Computed values

| formula | space group | functional | magnetic anisotropy constant [MJ/m³] | magnetic anisotropy energy [meV per magnetic atom] |
|---|---|---|---|---|
| HfCoNi2 | P4/mmm | r²SCAN+SOC | -0.073 | -0.023 |